According to HISS, Ni5Ge3 [P63/mcm] has an average DOS within approximately ±0.4 eV of the Fermi level of 0.229 states/eV per atom.